DFT results

DFT (PBEsol) gives ordered Sn0.25Ge0.75Te (Cm, No. 8) (+2.4% (001) biaxial strain) a theoretical electronic band gap of 0.18 eV.
r2SCAN meta-GGA predicts that MgZnSi4O10 (Amm2) (remark: without LO-TO splitting) has a maximum zone-center phonon frequency (no LO-TO splitting) of 920 cm-1.
r2SCAN meta-GGA predicts that Ge3Si (P-4m2) (+1% uniaxial strain along [001]) has a strain energy of 0.868 meV/atom and a uniaxial stress (+ tensile, − compressive) of 1.125 GPa.
PW91 predicts that CdCu4S5 (R3m) has a V/N of 19.3 Å³ per atom.
DFT (PBE) predicts that CoNiCu2 (Pmm2, No. 25) (under uniaxial strain of +1.5% in the [001] direction, other dimensions fixed) has a density of electronic states g(E) within roughly 0.2 eV on either side of the Fermi level of 0.998 states/eV per atom, an average electron speed at the Fermi level of 2.595 10⁵ m/s, a spin polarisation of the electronic states near the Fermi level of -61.15 %, a maximum atom-resolved spin moment of 1.681 μB, a strain energy of 1.701 meV/atom and a uniaxial stress (+ tensile, − compressive) of 4.100 GPa.
PET-MAD-S 1.6 (machine-learned potential) gives InGaAsBi (Pmm2) (remark: without LO-TO splitting) a maximum zone-center phonon frequency (no LO-TO splitting) of 216 cm-1.
MS2 gives Zn2AsI (P-6m2, No. 187) (at p = 2 GPa) a total density of states (TDOS) at EF of 0.188 states/eV per atom and an average electron speed at the Fermi level of 6.190 10⁵ m/s.
DFT (PBEsol) gives Sc5Al2As7 (C2/m, No. 12) a V/N of 19.5 Å³ per atom.